Simulation summary

La2SBr2 (R-3m, #166), element: S, hole: whole
functional: HSE06, with a whole hole
position of the first maximum in the first derivative of the HSE06 S K-edge XAS spectrum: 2469.4 eV
S K-edge first-peak energy (HSE06): 2470.1 eV
S 1s photoabsorption cross section at the lowest-energy peak (HSE06): 0.115 Mb
HSE06 S K-edge XANES main peak position: 2472.8 eV